Calculated properties

Crystal & System & Method & Remark & Result \\
\hline
the gas-phase reaction Mo(cyclo[CH2CHCHCHCHCHCH])(CO)2 + SiH3NHSiH3 → MoH(cyclo[CH2CHCHCHCHCHCH])(N(SiH3)2)(CO)2 & second reactant: a molecular model of an imide bridge; surface modeled: silicon nitride & transition-state theory with Eckart tunneling on ωB97M-V//ωB97X-D3(BJ) & not checked against measurements & log₁₀ reaction probability per collision (100 °C, high-pressure limit) -7.0; log₁₀ reaction probability per collision (200 °C, high-pressure limit) -6.9; log₁₀ reaction probability per collision (300 °C, high-pressure limit) -6.9; log₁₀ reaction probability per collision (400 °C, high-pressure limit) -6.8 \\
NbCl5 + Al(CH3)3 → Nb(CH3)Cl4 + Al(CH3)2Cl (gas-phase ligand exchange) & - & transition-state theory with Eckart tunneling on ωB97M-V//ωB97X-D3(BJ) & not checked against measurements; in ωB97M-V at 300 °C it's limited by collisions, so only an upper bound; overstated, as the saddle lies below the reactants & log₁₀ reaction probability per collision (100 °C, high-pressure limit) 0.0; log₁₀ reaction probability per collision (200 °C, high-pressure limit) 0.0; log₁₀ reaction probability per collision (300 °C, high-pressure limit) -0.1; log₁₀ reaction probability per collision (400 °C, high-pressure limit) -0.6 \\
gas-phase silyl group transfer between SiHCl3 and SiH4 producing SiH3SiCl3 and H2 & - & transition-state theory with Eckart tunneling on ωB97M-V//ωB97X-D3(BJ) & not checked against measurements & log₁₀ reaction probability per collision (100 °C, high-pressure limit) -44.7; log₁₀ reaction probability per collision (200 °C, high-pressure limit) -36.3; log₁₀ reaction probability per collision (300 °C, high-pressure limit) -30.6; log₁₀ reaction probability per collision (400 °C, high-pressure limit) -26.7 \\
the gas-phase addition MoOF4 + BH3 → MoH(BH2O)F4 & - & transition-state theory with Eckart tunneling on ωB97M-V//ωB97X-D3(BJ) & not checked against measurements; may be far slower at low pressure & log₁₀ reaction probability per collision (100 °C, high-pressure limit) -7.8; log₁₀ reaction probability per collision (200 °C, high-pressure limit) -6.9; log₁₀ reaction probability per collision (300 °C, high-pressure limit) -6.4; log₁₀ reaction probability per collision (400 °C, high-pressure limit) -6.0 \\
pristine (100) surface of TiN & reaction Ru(chd)(CO)3 → C9H7O3Ru* + H* (by C-H scission, on the surface's metal atoms; Ru(chd)(CO)3 = tricarbonyl(1,3-cyclohexadiene)ruthenium) at a full inhibitor layer of butanethiol (bound by BuSH → C4H9S* + ½ H2; 5.6 per nm²), 1.78 nm² cell, gas at 10 Pa & transition-state theory on rev-vdW-DF2//r2SCAN+rVV10 & not checked against measurements; from a constrained structure, not a true saddle; the inhibitors move aside, over an unknown barrier; the reference layer relaxed to a lower form; with estimated vibrations & base-10 logarithm of the reactive sticking coefficient, 250 °C -56.3 \\
clean Ru(0001) & reaction RuO4 → RuO3* + O* at a full inhibitor layer of benzenethiol (bound by PhSH → C6H5* + S* + ½ H2; 1.9 per nm²), 1.57 nm² cell, gas at 10 Pa & transition-state theory on optB88-vdW//r2SCAN+rVV10 & not checked against measurements; with estimated vibrations & base-10 logarithm of the reactive sticking coefficient, 250 °C 0.0 \\
gas-phase oxidative addition IrCp(CO) + H2O → IrHCp(OH)(CO) & - & transition-state theory with Eckart tunneling on ωB97M-V//ωB97X-D3(BJ) & this method missed its lab check on rates; needs a change of spin, so may be far slower; overstated, as the saddle lies below the reactants; may be far slower at low pressure; strong spin-orbit coupling is left out & log10 P_rxn (per collision, singlet channel, T = 100 °C, high-pressure limit) -1.9; log10 P_rxn (per collision, singlet channel, T = 200 °C, high-pressure limit) -2.6; log10 P_rxn (per collision, singlet channel, T = 300 °C, high-pressure limit) -3.0; log10 P_rxn (per collision, singlet channel, T = 400 °C, high-pressure limit) -3.2 \\
reaction of RuCl4 with CH3OH to form Ru(CH3O)Cl3 and HCl in the gas phase & - & transition-state theory with Eckart tunneling on ωB97M-V//ωB97X-D3(BJ) & this method missed its lab check on rates; a ground state's spin is unsure & log₁₀ reaction probability per collision (100 °C, high-pressure limit) -6.9; log₁₀ reaction probability per collision (200 °C, high-pressure limit) -6.4; log₁₀ reaction probability per collision (300 °C, high-pressure limit) -6.0; log₁₀ reaction probability per collision (400 °C, high-pressure limit) -5.7 \\
amorphous Al2O3 surface bearing 7.2 OH groups per nm² & reaction O-H* + HfCp2Cl2 → O-Hf(C5H5)2Cl* + HCl (HfCp2Cl2 = dichlorobis(cyclopentadienyl)hafnium), 1.11 nm² cell, gas at 10 Pa & transition-state theory on r2SCAN+rVV10 & this method missed its lab check on sticking probabilities; no saddle was found; one patch of a glass that a learned potential made; the slab has a lower form; with estimated vibrations & base-10 logarithm of the reactive sticking coefficient, 250 °C 0.0 \\
bare W(110) & reaction Mo(CO)6 → Mo(CO)5* + CO* at a full inhibitor layer of benzotriazole (bound by benzotriazole → C6H5N3*; 2.0 per nm²), less one molecule per cell,, 1.48 nm² cell, gas at 10 Pa & transition-state theory on rev-vdW-DF2//r2SCAN+rVV10 & not checked against measurements; an upper limit; with estimated vibrations & base-10 logarithm of the reactive sticking coefficient, 250 °C 0.0 \\
gas-phase reaction CoCp(CO)2 + Si(OH)4 → Co(OSi(OH)3)(CO)2 + CpH & second reactant: a molecular model of a silanol, in a model with no Si-H; surface modeled: silica & transition-state theory with Eckart tunneling on ωB97M-V//ωB97X-D3(BJ) & not checked against measurements; needs a change of spin, so may be far slower & log10 of the reactive fraction of collisions (spin-triplet route, 100 °C, infinite-pressure limit) -15.5; log10 of the reactive fraction of collisions (spin-triplet route, 200 °C, infinite-pressure limit) -13.2; log10 of the reactive fraction of collisions (spin-triplet route, 300 °C, infinite-pressure limit) -11.7; log10 of the reactive fraction of collisions (spin-triplet route, 400 °C, infinite-pressure limit) -10.7 \\
vapor-phase exchange reaction of NbCl5 with SiH3N(CH3)2 yielding Nb(N(CH3)2)Cl4 and SiH3Cl & - & transition-state theory with Eckart tunneling on ωB97M-V//ωB97X-D3(BJ) & not checked against measurements & log₁₀ reaction probability per collision (100 °C, high-pressure limit) -9.1; log₁₀ reaction probability per collision (200 °C, high-pressure limit) -8.6; log₁₀ reaction probability per collision (300 °C, high-pressure limit) -8.3; log₁₀ reaction probability per collision (400 °C, high-pressure limit) -8.0 \\